Calculated properties

## CuTi (space group R-3m, no. 166)
EAM (force field) results
remark: doubtful: it relaxed to a cell whose proportions differ from the given one's by over 8%
bulk modulus: 90 GPa

## hexagonal La2O2S
PW91 results
remark: doubtful
electron effective mass: 1.04 m_e

## SnGeO4 (space group Cmmm, no. 65)
HSE06@PBE results
calculated band gap: 2.81 eV

## In2Al2SbAs3 (space group R3m)
PBEsol results
density: 4.822 g/cm³
mean distance to the nearest neighbour: 2.562 Å
lattice constant a: 4.247 Å
lattice constant c: 41.67 Å
mean distance from the Sb site to its 4 nearest neighbours: 2.640 Å

## MnTe (space group P63/mmc, no. 194)
HSE06 results
magnetic moment: 2.07 μB/atom

## chalcopyrite CdSiAs2
PBEsol results
lattice constant a: 5.884 Å
lattice constant c: 10.98 Å
density: 5.074 g/cm³
mean distance to the nearest neighbour: 2.434 Å
expt.: a = 5.884, c = 10.882 Å (chalcopyrite, 298 K), density 5.12 g/cm³ (chalcopyrite, 298 K, X-ray)

## MgO (space group Fm-3m)
r²SCAN+D3(BJ) results
Poisson's ratio (Hill average): 0.179
longitudinal speed of sound in a polycrystal: 10.01 km/s
transverse speed of sound in a polycrystal: 6.258 km/s
elastic Debye temperature: 983.4 K
expt.: Poisson's ratio 0.182 (periclase, 298 K, isotropic average from single crystal, ultrasonic interferometry), longitudinal speed of sound 9.661 km/s (periclase, polycrystal, 298 K, ultrasonic interferometry), transverse speed of sound 6.051 km/s (rock salt, 298 K, Hill average of single-crystal elastic constants, ultrasonic pulse), Debye temperature 950 K (calorimetric, from low-temperature heat capacity)

## GaAlN2 (space group P3m1, no. 156)
LDA results
volume: 10.7 Å³/atom

## ZnCd4SeS4 (space group Cm, no. 8), +2.4% uniaxial deformation along [010]
HSE06@PBE results
calculated band gap: 2.01 eV

## HgBaAs (space group P63/mmc, no. 194)
PBE results
density of states within about 0.2 eV of the Fermi level: 0.543 states/eV per atom

## MnPd (space group P4/mmm, no. 123), in the unit cell of NiMn
PBEsol results
remark: doubtful
mean Fermi velocity: 4.622 10⁵ m/s

## Al2Ni (space group I4/mmm, no. 139), +1% (001) biaxial strain
LDA results
density of states within about 0.2 eV of the Fermi level: 0.251 states/eV per atom
mean Fermi velocity: 8.390 10⁵ m/s

## SnPb4SeTe4 (space group Imm2, no. 44)
LAK results
calculated smallest direct gap: 0.814 eV

## Ga3PAsSb (space group Imm2, no. 44)
GW (G0W0 from PBE) results
calculated smallest direct gap: 1.046 eV

## AuCu3-type YSn3 (space group Pm-3m)
r²SCAN results
volume: 25.9 Å³/atom

## Al4PAs3 (space group Amm2), on the lattice of Ga4PAs3
PBE results
electron effective mass: 0.31 m_e

## TiZrBa2O6 (space group P4/mmm, no. 123), +1.6% uniaxial deformation along [001]
PBEsol results
mean transverse strain: -0.356 %

## t-Se, -0.5% (0001) biaxial strain
PBE+D3(BJ) results
energy relative to the unstrained cell: 0.164 meV/atom
mean in-plane stress, positive in tension: -0.146 GPa

## La4O4SSe (space group P2/m, no. 10)
PBE results
lowest optical phonon at the zone centre (negative if imaginary): 88.26 cm⁻¹

## L12 Al3Lu (space group Pm-3m, no. 221), in the unit cell of LuGa3
PW91 results
remark: doubtful
mean Fermi velocity: 6.882 10⁵ m/s

## FePdCo (space group P-3m1, no. 164)
LDA (VWN) results
magnetic moment: 1.54 μB/atom

## CoFe3Li4S8 (space group R-3m, no. 166)
PBEsol results
magnetic moment: 0.19 μB/atom

## olivine-type SnMg2S4, -1.2% uniaxial deformation along [010]
PBE results
volume: 22.1 Å³/atom

## ZnMg2O3 (space group P-3m1, no. 164), +2.4% (0001) biaxial strain
PBE results
electron effective mass: 0.31 m_e

## ZrCr2NbP4 (space group Pm, no. 6), at 6 GPa
LAK results
density of states within about 0.2 eV of the Fermi level: 0.262 states/eV per atom
spin polarisation near the Fermi level: 44.54 %
largest spin moment on one atom: 3.096 μB

## MnRbB3F12 (space group Cm, no. 8)
PBE+U results
lattice constant a: 8.225 Å
lattice constant b: 10.12 Å
lattice constant c: 6.642 Å
β of the conventional cell: 90.20 °

## MoV4P5 (space group R-3m), at 8 GPa
LDA results
volume: 13.0 Å³/atom

## Al4SeS3 (space group P3m1, no. 156)
PBE+D3(BJ) results
hole mass (harmonic mean over directions): 0.563 m_e

## NbVN2 (space group P3m1, no. 156)
MACE-MPA-0 (machine-learned potential) results
remark: doubtful: it relaxed to a cell whose proportions differ from the given one's by over 8%; without LO-TO splitting
highest zone-center phonon: 489 cm-1

## GeS2, sheet, -0.8% biaxial strain in its plane
PBE results
remark: without LO-TO splitting
highest zone-center phonon: 460 cm-1

## InS (space group C2/m), +1% biaxial strain in the (001) plane
PET-MAD-S 1.6+D3(BJ) (machine-learned potential) results
lowest optical phonon at the zone centre (negative if imaginary): 53.55 cm⁻¹

## CrAgS2 (space group R3m, no. 160), -2% uniaxial deformation along [0001]
PET-OMat-S (machine-learned potential) results
energy relative to the unstrained cell: 2.735 meV/atom
uniaxial stress, positive in tension: -2.358 GPa